Simulation summary

| formula | symmetry | method | result |
|---|---|---|---|
| tetragonal RuCo3Hf4 | I4/mmm | DFT (r2SCAN) | site moments (Hf) -0.14 μB; site moments (Ru) 0.22 μB |
| monoclinic PuInSr2O6 | P21/c | DFT (r2SCAN) | site moments (Pu) 2.75 μB |
| rhombohedral VRbCs2F6 | R-3m | r²SCAN+U | site moments (V) 1.54 μB |
| cubic Ni7Sc | Fm-3m | DFT (r2SCAN) | site moments (Sc) -0.13 μB |